crystal, space group, theory, net magnetic moment [μB per atom]
Hf3Zr2MnGaSb2, Amm2, DFT-PBEsol, 0.36